First-principles data

| Formula | Symmetry | Case | Theory | Result | measured |
|---|---|---|---|---|---|
| orthorhombic C | Fmmm | two-dimensional crystal, 1L | optB88-vdW | work function Φ 4.49 eV | C (graphene): work function 4.5 eV (monolayer, pristine, undoped) |
| Al3InN4 | P3m1 | - | GGA-PBE | mass per unit volume 4.379 g/cm^3; average nearest-neighbor distance 1.929 Å; unit-cell parameter a 3.233 Å; c lattice constant 10.55 Å; avg. distance from Al to its 4 NNs 1.939 Å; avg. distance from In to its 4 NNs 2.113 Å | - |